Ga4Al2P5As (Pmm2) was studied in PET-MAD-S 1.6 (machine-learned potential), where its lowest q = 0 optical phonon frequency ν_opt (minus sign if imaginary) equals 63.13 cm-1.

wurtzite AlP (applied [11-20]–[0001] shear of +3.38%) was studied in GGA-PBEsol, where its lowest q = 0 optical phonon frequency ν_opt (minus sign if imaginary) equals 97.83 cm-1, its average high-frequency dielectric constant equals 8.428 and its long-wavelength refractive index n∞ averaged over polarisation directions equals 2.903. When unstrained AlP (F-43m) is measured, the electronic permittivity is 7.54. When unstrained AlP (zincblende, F-43m) is measured, the refractive index is 3 (at 500 nm).

ZrNbN₂ (P4/mmm) was studied in GGA-PBE, where its lowest q = 0 optical phonon frequency ν_opt (minus sign if imaginary) equals 128.3 cm-1.

O3-NaCoO₂ (R-3m) (uniaxial [1-100] strain of +3%, laterally clamped) was studied in GGA-PBEsol, where its lowest q = 0 optical phonon frequency ν_opt (minus sign if imaginary) equals 181.1 cm-1.

ordered LiCl₀.₇₅Br₀.₂₅ (Cmmm) was studied in PET-OMAD-S (machine-learned potential), where its lowest q = 0 optical phonon frequency ν_opt (minus sign if imaginary) equals 89.00 cm-1.

Within MACE-MPA-0+D3(BJ) (machine-learned potential), ordered InTe₀.₅Se₀.₅ (P3m1) is found to have a lowest q = 0 optical phonon frequency ν_opt (minus sign if imaginary) of 15.12 cm-1.

Within SevenNet-l3i5 (machine-learned potential), hcp Zn is found to have a lowest q = 0 optical phonon frequency ν_opt (minus sign if imaginary) of 54.39 cm-1.

A 2D sheet of WS₂ (ε_biax = +3% in plane) was studied in revPBE, where its lowest q = 0 optical phonon frequency ν_opt (minus sign if imaginary) equals 271.2 cm-1.

Mg4SeTe3 (P-4m2) (-0.75% biaxial strain in the (100) plane) was studied in GGA-PBEsol, where its lowest q = 0 optical phonon frequency ν_opt (minus sign if imaginary) equals 41.57 cm-1.

Within MACE-MPA-0 (machine-learned potential), Ga₃AsSb₂ (I-4m2) (at the lattice parameters of In₃AsSb₂) is found to have a lowest q = 0 optical phonon frequency ν_opt (minus sign if imaginary) of 61.36 cm-1.

orthorhombic FeS₂ (biaxial ε∥ = +3%, (001) plane) was studied in GGA-PBE, where its lowest q = 0 optical phonon frequency ν_opt (minus sign if imaginary) equals 192.6 cm-1.

Within PET-MAD-S 1.6 (machine-learned potential), ordered Sn₀.₁₂₅Si₀.₈₇₅ (P3m1) (at the lattice parameters of GeSi₇) is found to have a lowest q = 0 optical phonon frequency ν_opt (minus sign if imaginary) of 55.11 cm-1.

ordered AlP₀.₂₅As₀.₅Sb₀.₂₅ (Cm) was studied in PET-OMat-S (machine-learned potential), where its lowest q = 0 optical phonon frequency ν_opt (minus sign if imaginary) equals 60.61 cm-1.

Within r²SCAN, In₂GaAs₂Sb (Imm2) is found to have a lowest q = 0 optical phonon frequency ν_opt (minus sign if imaginary) of 55.69 cm-1.

Within PET-OMAD-S+D3(BJ) (machine-learned potential), ordered Mg₀.₅Zn₀.₅WO₄ (P2) is found to have a lowest q = 0 optical phonon frequency ν_opt (minus sign if imaginary) of 95.97 cm-1.

Within SevenNet-l3i5 (machine-learned potential), antiperovskite Ti₃AlN (under uniaxial strain of +3% in the [110] direction) is found to have a lowest q = 0 optical phonon frequency ν_opt (minus sign if imaginary) of 143.8 cm-1.